HSE06 gives the vacancy–Al complex (V_O–Al_Si) in sinoite (N2OSi2) (charge 0, spin 1/2, about C1 symmetry, nucleus: Si with 3 N at 1.71 Å, with the most spin) (remark: this charge is never the stable one) a net spin on the atom (in its Voronoi cell) of 0.445 electrons, a net s spin on the atom (in its PAW sphere) of 0.040 electrons, a net p spin on the atom (in its PAW sphere) of 0.100 electrons and a net d spin on the atom (in its PAW sphere) of 0.021 electrons.
r2SCAN predicts that the interface between two B20 CoSi(001) slabs with 7.8 interfacial O atoms per nm² (from bottom to top, no twist between close-packed directions) (remark: this method missed its lab check; an idealized interface; the parted faces rebuild; a lower structure may exist) has a work of separation (at the weakest cut) of 2.08 J/m².
r2SCAN predicts that an O atom (bonded to 1 In and 2 Ga; 2.04 Å from the defect) at interstitial H (charge +1; as a hydroxyl; nearest metals Ga at 2.5 Å, In at 2.7 Å, Zn at 2.7 Å, In at 2.9 Å and Ga at 2.9 Å) in amorphous InGaZnO_x (In/Ga/Zn molar ratio 1/2/1) (remark: not checked against measurements; a learned potential made the glass; without the cell's charged background, about 0.2 eV higher per unit of positive charge; with the core hole its sign may differ) has an initial-state O 1s binding-energy shift (relative to its element's mean in the defect-free film) of -0.26 eV and an initial-state O 1s binding-energy shift (relative to the same atom without the defect) of 0.17 eV.
rev-vdW-DF2//r2SCAN+rVV10 predicts that the reaction [C2H2N3]* + MoO2Cl2 → Cl* + [C2H2N3]MoO2Cl at a full inhibitor layer of 1,2,4-triazole (bound by triazole + NH2* → C2H2N3* + NH3; 3.4 per nm²) on amorphous Si3N4 with 4.3×10¹⁴ cm⁻² NH2 and 4.3×10¹⁴ cm⁻² NH (lateral cell area: 1.16 nm²) (remark: not checked against measurements; an unconfirmed saddle; its edge-sharing tetrahedra may be unusually reactive; one patch of a glass that a learned potential made; the slab has a lower form) has a transition-state energy (relative to the separated reactants) of 0.72 eV and an activation barrier (from the adsorbed state) of 1.81 eV.
r2SCAN predicts that V_O defect in the interface region of Al2O3 on Al0.25Ga0.75N(0001) (1.1 Å into the amorphous Al2O3 from interface 2, the N face, (000-1), of Al0.25Ga0.75N against Al2O3, total charge +1, reaction: H in the O vacancy → the vacancy + H on a nearby anion) (remark: one path at one site in one model; not checked against measurements) has a forward barrier of 2.19 eV.
PBEsol ΔSCF on r2SCAN+rVV10 geometries gives a Cl atom (in ClSi; bonded to Si) of reacted SiH3Cl (split into ClSi (on Ru) and 3 × H (on Ru)) on bare Ru(0001) (coverage 0.99 per nm²) (remark: not checked against measurements; other products may be lower) a core-level Cl 2p3/2 binding-energy shift (relative to Cl bonded to Si in gaseous SiH3Cl, after adding the adsorbate-free surface's work function) of -1.99 eV.
detailed balance with unit sticking on rev-vdW-DF2 predicts that CH2CF2/Ir(111) (remark: this method missed its lab check on binding energies) has a log10 of the desorption rate constant in s⁻¹ (200 °C) of 2.5, a log10 of the desorption rate constant in s⁻¹ (300 °C) of 5.1 and a log10 of the desorption rate constant in s⁻¹ (400 °C) of 6.8.
r2SCAN on HSE06 geometries predicts that a Tc interstitial defect (Tc_i) in Si (charge 0, spin 1/2, about D2d symmetry, nucleus: Si with 4 Si at 2.35 to 2.36 Å, 4.52 Å from the atom with the most spin, mean of 8 alike) (remark: sensitive to the k-mesh) has a net spin on the atom (in its Voronoi cell) of 0.007 electrons.